double perovskite K2LiScF6 by DFT-HSE06 => calculated smallest direct gap 9.48 eV
HoBiThO2 (space group I4mm) by DFT-PBEsol => E_f -2.7 eV atom⁻¹
Na8Sb2S9 (space group P-3m1) by DFT-r2SCAN => total magnetic moment per atom 0.0 μB per atom
Mg3Ti3C2O4 (space group P-3m1) by DFT-PBEsol => calculated density 4.37 g/cm^3, D(E_F) 0.17 per eV per atom